Calculated properties

Task: estimate the HSE06+D3 result for Sb4Sc3BiSe6Te6 (Pm).
Answer: atomic volume 28.5 Å3/atom

Task: estimate the MACE-MPA-0 (machine-learned potential) result for Cu4Hg2PbGeS6Se2 (Cm).
Answer: VRH shear modulus G 16.70 GPa, E_Hill 45.52 GPa, highest zone-center phonon frequency of the computed cell 291.2 1/cm, mixing energy relative to Cu2HgPbS3Se and Cu2HgGeS3Se in the Cm structure 11.05 meV atom⁻¹, VRH Poisson's ratio 0.363 and polycrystalline longitudinal sound velocity 3.621 km s⁻¹

Q: What does mBEEF give for a neutral Va_La center in LaYCu2 (P4/mmm) (32-atom cell, from the pure elements) (remark: doubtful: it includes the strain energy of another functional's geometry)?
A: The energy of formation is 1.65 eV.

Task: estimate the r2SCAN+D3(BJ)-ATM result for Ca2Cu2Ga (Immm).
Answer: average DOS within approximately ±0.2 eV of the Fermi level 0.440 states/eV per atom

Q: What does AM05 give for Zr6AlGaP (P-6)?
A: The average DOS within approximately ±0.4 eV of the Fermi level is 0.985 states/eV per atom.

Task: estimate the DFT-r2SCAN result for a C_N center (next to 4 In) in ordered In0.8Ga0.2N (I-4) (1 in 15) (remark: doubtful: the moment doesn't fit the electron count, so bands are partly filled on this k-mesh).
Answer: cell spin magnetic moment 0.789 μB and max. atomic spin moment ms 0.269 μB

Task: estimate the DFT-HSE06 result for Hf3Ru3Ge2Si (P-62m).
Answer: formation energy per atom -1.00 eV/atom

Q: What does DFT-PBEsol give for a Pb_Si center in CaAl2Si2 (P63/mmc) (1 in 12)?
A: The average DOS within approximately ±0.4 eV of the Fermi level is 0.224 states/eV per atom.

Q: What does MACE-MPA-0 (machine-learned potential) give for Ti3MoSi4 (Cmc21)?
A: The VRH shear modulus G is 82.61 GPa, the E_Hill is 209.3 GPa, the VRH Poisson's ratio is 0.267, the polycrystalline longitudinal sound velocity is 7.181 km s⁻¹, the polycrystalline shear wave velocity is 4.048 km s⁻¹ and the ΘD (elastic) is 549.9 K.

Q: What does DFT-r2SCAN give for Mo7WCr (Fmm2)?
A: The average DOS within approximately ±0.4 eV of the Fermi level is 0.606 states/eV per atom and the mixing energy relative to Mo8Cr and W8Cr in the I4/mmm structure is -0.580 meV atom⁻¹.

Task: estimate the EV93 result for the (010) Ba2PdPH surface (P21/m) (8.8 Å film).
Answer: conduction band minimum below the vacuum level 1.37 eV

Task: estimate the DFT-PBEsol result for the (110) Au2Al surface (Fm-3m) (4.2 Å film).
Answer: electron work function 4.80 eV

Task: estimate the DFT-HSE06 result for the (100) surface of BaSiTe3 (P-1) (22.6 Å film).
Answer: computed minimum direct energy gap 1.825 eV

Task: estimate the r2SCAN+D3(BJ)-ATM result for a neutral O interstitial in La2YRh4Sb3 (P-4m2) (30-atom cell).
Answer: average DOS within approximately ±0.4 eV of the Fermi level 0.604 states/eV per atom

Task: estimate the DFT-HSE06 result for a Sn_Fe center in Heusler Co2FeSi (25% Sn).
Answer: average DOS within approximately ±0.4 eV of the Fermi level 0.115 states/eV per atom, spin polarisation of the electronic states near the Fermi level 98.12 %, cell spin magnetic moment 20 μB and max. atomic spin moment ms 3.324 μB

Q: What does DFT-r2SCAN give for the (11-20) Nb4AlC2P surface (P-6m2) (6.4 Å film)?
A: The average DOS within approximately ±0.2 eV of the Fermi level is 0.598 states/eV per atom.